{"formula": "LiRu3C", "sg": "Pm-3m", "xc": "MS-PBEl", "DOS within ~0.2 eV of E_F [states/eV per atom]": 1.261}
{"formula": "tetragonal Sr4CaCd", "sg": "P4/mmm", "xc": "PET-OMAD-S (machine-learned potential)", "remark": "without LO-TO splitting", "highest optical phonon frequency at Γ [cm^-1]": 128}
{"formula": "tetragonal Ta2Pb", "sg": "I4/mmm", "xc": "r²SCAN", "cell volume per atom [Å³/atom]": 20}
{"formula": "V2CrIr9", "sg": "P4/mmm", "xc": "GGA-PBEsol", "v_t (polycrystal) [km s⁻¹]": 3.521, "Debye characteristic temperature from elastic data [K]": 486.2}
{"formula": "K2HgSiTe4", "sg": "P42/mcm", "case": "P-42m order with 0% unlike pairs", "xc": "r2SCAN+rVV10", "remark": "doubtful: it includes the strain energy of another functional's geometry", "ΔE vs. I-42m order [meV/atom]": 67.97}
{"formula": "tetragonal Ti2CrIr2NiAl2", "sg": "P-4m2", "case": "on the lattice of Ti2CrIr2NiGa2", "xc": "GGA-PBEsol", "mean NN distance [Å]": 2.581, "mean bond length between the Al site and its 8 nearest neighbours [Å]": 2.595}
{"formula": "trigonal Ir2CoPdSi2", "sg": "P3m1", "case": "-1% biaxial strain in the (0001) plane", "xc": "GGA-PBEsol", "cell volume per atom [Å³/atom]": 13}
{"formula": "tetragonal NbV4Co5", "sg": "P4/mmm", "xc": "r²SCAN", "volumetric mass density [g/cc]": 8.236, "mean NN distance [Å]": 2.494, "lattice parameter a [Å]": 2.636, "c [Å]": 17.15, "mean bond length between the Co site and its 12 nearest neighbours [Å]": 2.569}
{"formula": "tetragonal AgCdPS4", "sg": "I-4", "xc": "r²SCAN", "elastic stiffness coefficient c13 [GPa]": 34.09, "elastic stiffness coefficient c33 [GPa]": 49.98, "elastic stiffness coefficient c44 [GPa]": 13.41, "ν_VRH": 0.365, "longitudinal sound velocity v_l (polycrystalline) [km s⁻¹]": 3.650, "v_t (polycrystal) [km s⁻¹]": 1.683}
{"formula": "HfVSn2S8", "sg": "P3m1", "case": "spins ferromagnetic", "xc": "rVV10", "cell volume per atom [Å³/atom]": 22}
{"formula": "triclinic AlSbSSe3", "sg": "P1", "xc": "HSE", "cell volume per atom [Å³/atom]": 30}
{"formula": "trigonal Mg2NiO3", "sg": "P-3m1", "xc": "LDA", "maximum local spin moment [Bohr magnetons]": 1.512}
{"formula": "tetragonal KMnOSe", "sg": "P4/nmm", "xc": "r2SCAN+rVV10", "remark": "not the ground state", "DOS within ~0.2 eV of E_F [states/eV per atom]": 0.471, "degree of spin polarisation around E_F [%]": 98.44, "maximum local spin moment [Bohr magnetons]": 4.108}
{"formula": "orthorhombic C12H14Ru", "sg": "P212121", "xc": "HISS", "calculated energy band gap [eV]": 4.4}
{"formula": "BeAg2SiS4", "sg": "P1", "xc": "HSE", "ΔH_f [eV atom⁻¹]": -0.6}
{"formula": "trigonal Cd3Ga3Si2SbO14", "sg": "P321", "xc": "HSE", "onset energy of strong light absorption (abs. coeff. 10/μm) [eV]": 5.222, "R(589 nm) [%]": 8.171, "RI at 589 nm": 1.801, "extinction coefficient k at 589 nm": 0.000, "RI at 193 nm": 1.997, "extinction coefficient k at 193 nm": 0.315}